DFT results

Task: estimate the r2SCAN+rVV10 result for Pbca-phase ZrO₂:Sn (Sn on 6.25% of cation sites) containing uncompensated vacancies on 1.56% of O sites (stress-free, one quasi-random Zr30Sn2O63 cell).
Answer: average effective coordination number of Sn 6.3, average bond distance of Sn to its bonded neighbors 2.221 Å, average effective coordination number of Zr 6.8, average bond distance of Zr to its bonded neighbors 2.147 Å, average effective coordination number of O 3.4 and average bond distance of O to its bonded neighbors 2.147 Å

Task: estimate the r2SCAN+rVV10 result for Ruddlesden-Popper Ba3Sn2O7 (stress-free, space group I4/mmm) (remark: not checked against measurements).
Answer: effective CN of Sn atoms 6, max. Sn displacement from ideal site 0.01 Å and max. O displacement from ideal site 0.02 Å

Task: estimate the r2SCAN+rVV10 result for antipolar orthorhombic (Pbca) ZrO2 with Sn on 3.12% of the cation sites and uncompensated vacancies on 1.56% of the O sites (stress-free, one quasi-random Zr31SnO63 cell).
Answer: average effective coordination number of Sn 5.9, average bond distance of Sn to its bonded neighbors 2.314 Å, average effective coordination number of Zr 6.8, average bond distance of Zr to its bonded neighbors 2.147 Å, average effective coordination number of O 3.4 and average bond distance of O to its bonded neighbors 2.147 Å

Task: estimate the r2SCAN+rVV10 result for monoclinic HfO₂ (P21/c) with 6.25% of its metal sites occupied by Sn and 1.56% of its O sites empty, the vacancies being uncompensated (stress-free, one quasi-random Hf30Sn2O63 cell).
Answer: average effective coordination number of Sn 5.4, average bond distance of Sn to its bonded neighbors 2.165 Å, average effective coordination number of Hf 6.7, average bond distance of Hf to its bonded neighbors 2.123 Å, average effective coordination number of O 3.4 and average bond distance of O to its bonded neighbors 2.125 Å